tricopper silicide in P63/mmc, No. 194, element: Si, hole: whole by r2SCAN, with a whole hole -> energy of the first inflection in the silicon K-edge XANES in the full core-hole (FCH) approximation 1839.7 eV, photon energy of the first Si K-edge NEXAFS peak (FCH) 1842.1 eV, σ_abs at the first Si K-edge XAS peak (FCH) 0.155 Mb, energy of the strongest Si K-edge peak (full core hole) 1847.4 eV